Calculated properties

hybrid DFT (HSE06) gives Pm2O3 (space group C2/m) (remark: 4f levels left out) a computed smallest direct gap of 5.32 eV.
r2SCAN+rVV10 gives C₂H₁₀GaN (space group No. 15) an electron effective mass along a direction 14° from [001] of 0.61 m₀, an electron effective mass m_e* along the b direction of 1.6 m₀ and an electron effective mass m* along a direction tilted 14° from the reciprocal axis a* of 1.6 m₀.